First-principles data

compound & system & method & remark & C-H distance in the transition state (breaking bond) [Å] & magnitude of the transition state's imaginary frequency (rigid slab) [cm-1] & net Bader charge on the adsorbate in the transition state [e] & zero-point correction to the forward barrier [eV] \\
\hline
the reaction CH3C* → CH2C* + H* on Mo/Si-terminated tetragonal MoSi2(110) & - & rev-vdW-DF2 & - & 1.83 & 591 & -1.81 & -0.13 \\
the reaction Ir(EtCp)(cod)* → Ir(cyclo[C(CHCH3)CHCHCHCH])(cod)* + H* on Al/Ir-terminated IrAl(110) & cod: 1,5-cyclooctadiene & rev-vdW-DF2 & - & 1.51 & 771 & 0.06 & -0.10 \\
reaction Ni(CH2CHCH2)(Cp)* → Ni(cyclo[CCHCHCHCH])(CH2CHCH2)* + H* on Al/Ni-terminated NiAl(110) precovered with 2.1 CH2CHCH2 per nm² & in-plane cell area 0.94 nm² & rev-vdW-DF2 & - & 1.61 & 931 & -0.31 & -0.18 \\
cyclo[CH$_2$CH$_2$CH$_2$CH$_2$CH$_2$CH$_2$CH$_2$CH$_2$]* → cyclo[CH$_2$CH$_2$CH$_2$CH$_2$CH$_2$CH$_2$CH$_2$CH]* + H* on θ-CuAl$_2$(001) with Al termination & - & rev-vdW-DF2 & - & 1.58 & 1281 & -0.98 & -0.19 \\
reaction Ru(C2H5)Cp(CO)2* → Ru(CH3CH)Cp(CO)2* + H* on Ru(0001) precovered with 3.1 C2H5 per nm² & in-plane cell area 1.59 nm² & rev-vdW-DF2 & the barrier may be too high, as the path starts above the reactants' lowest state & 1.47 & 760 & -1.01 & -0.18 \\
the reaction CH3OH* → CH2OH* + H* on Mo(110) precovered with 1.7 PhEt per nm² & 1.75 nm² cell, PhEt: ethylbenzene & rev-vdW-DF2 & the search may have missed a lower arrangement of the layer & 1.45 & 1074 & -0.42 & -0.17 \\
the reaction CH2* → CH* + H* on Al/Sc-terminated Al3Sc(111) & - & rev-vdW-DF2 & - & 1.71 & 1081 & -2.01 & -0.17 \\
Co(0001) surface reaction Cp → cyclo[CCHCHCHCH] + H (all species adsorbed) & - & rev-vdW-DF2 & - & 1.81 & 769 & -0.65 & -0.18 \\